First-principles data

[DFT-PBEsol] YRh4Ge2 (#62): electron-phonon resistivity at 300 K = 75.0 μΩ-cm